formula & symmetry & theory & remark & result \\
\hline
MgIn$_{2}$SnS$_{4}$ & I$\bar{4}$2m & AK13 & doubtful & average ε$_{∞}$ 6.604; long-wavelength index of refraction (isotropic average) 2.570 \\
Ba$_{2}$Cu$_{2}$ZnO$_{2}$Se$_{2}$ & I4/mmm & r²SCAN & - & E$_{f}$ -1.58 eV per atom \\